Simulation summary

Crystal & Symmetry & Case & Functional & Result \\
\hline
Sr$_{7}$Cu$_{8}$GeO$_{16}$ & I4mm, No. 107 & - & r²SCAN+U & calculated band gap 0.21 eV \\
WNi4 & I4/m & (231) surface, no spin & DFT (r2SCAN) & work function 4.84 eV \\
Li$_{2}$BaSrH$_{6}$(221) surface & Fm$\bar{3}$m, No. 225 & - & DFT (r2SCAN) & surface energy 0.68 J/m² \\
RbCuTe$_{2}$(203) surface & P4/nmm, No. 129 & - & r²SCAN+rVV10 & work function 4.46 eV \\